Task: estimate the r2SCAN meta-GGA result for the (11-20) facet of InNTi2 MAX phase (6.1 Å thick film).
Answer: E_vac − EF 3.47 eV

Q: What does DFT (PBEsol) give for the point defect Ni_Se[0] (next to 4 Co) in Co5NiSe8 [I-4m2] (28-atom simulation cell)?
A: The average DOS within approximately ±0.4 eV of the Fermi level is 0.746 states/eV per atom, the spin polarisation near the Fermi level is -10.71 %, the cell spin magnetic moment is 2.246 Bohr magnetons and the largest single-site spin moment (m_max) is 1.268 Bohr magnetons.

Q: What does DFT-LDA give for the (001) facet of rock salt GaTe (14.5 Å thick film)?
A: The average DOS within approximately ±0.2 eV of the Fermi level is 0.482 states/eV per atom.

Task: estimate the rVV10 result for a film, in (10-10) orientation, of AlO3Si (~8 Å thick, indexed on the ordered crystal's axes, outermost O replaced by Te).
Answer: ionisation energy 3.61 eV

Q: What does DFT-LDA give for the point defect As_Ge in Al3Ca3Ge2Zn [P31m] (1/6 substitution)?
A: The average DOS within approximately ±0.4 eV of the Fermi level is 0.338 states/eV per atom.

Q: What does rMS-RPBEl give for the (11-20) surface of HfCo2P2 [P-3m1] (12.7 Å film)?
A: The average DOS within approximately ±0.2 eV of the Fermi level is 0.811 states/eV per atom.

Task: estimate the HSE06 hybrid DFT result for the (010) facet of AlSi2Zr2 [C2/c] (10.4 Å thick film).
Answer: theoretical E_gap 0.00 eV

Q: What does r2SCAN meta-GGA give for the point defect Pb_In (site 2 of 6) in Al2In6P7Sb [R3m] (1/18 substitution)?
A: The substitution energy is 1.76 eV.

Task: estimate the DFT-LDA result for the (11-20) facet of Br6GeTlY [P312] (14.4 Å thick film).
Answer: EA 3.52 eV

Q: What does r2SCAN meta-GGA give for Co2Hf3Ni4Si6 [C2/m]?
A: The average DOS within approximately ±0.4 eV of the Fermi level is 0.396 states/eV per atom, the spin polarisation near the Fermi level is -6.87 % and the largest single-site spin moment (m_max) is 1.015 Bohr magnetons.

Q: What does HSE06 hybrid DFT give for MnFe6Al5 [Cmmm]?
A: The average DOS within approximately ±0.4 eV of the Fermi level is 0.312 states/eV per atom, the spin polarisation near the Fermi level is -21.97 % and the largest single-site spin moment (m_max) is 3.436 Bohr magnetons.

Task: estimate the rMS-RPBEl result for the point defect La_Ra in As3Ra [C2/m] (1/8 substitution).
Answer: average DOS within approximately ±0.4 eV of the Fermi level 0.207 states/eV per atom